Computed values

SiH2Cl on CoSi(100), Co/Si-terminated, precovered with EtCp at 1.9 nm⁻² (lateral cell area: 1.56 nm²) was studied in rev-vdW-DF2, where its shortest Si–Co bond length between adsorbate and surface equals 2.23 angstrom, its minimum Si-Si bond length between adsorbate and surface equals 2.58 angstrom, its shortest H–Co bond length between adsorbate and surface equals 1.58 angstrom, its shortest Cl–Co bond length between adsorbate and surface equals 2.44 angstrom, its d_max(Si-H) within the adsorbate equals 1.82 angstrom and its internal Si-Cl bond length of the adsorbate equals 2.28 angstrom.
SiHCl2 adsorbed on Si-terminated CoSi2(111) precovered with 9.0 Cl per nm² (lateral cell area: 1.12 nm²) was studied in rev-vdW-DF2 (remark: may include a further rebuilding of the surface), where its shortest Si–Co bond length between adsorbate and surface equals 2.35 angstrom, its internal Cl-Si bond length of the adsorbate equals 2.10 angstrom and its internal Si-H bond length of the adsorbate equals 1.49 angstrom.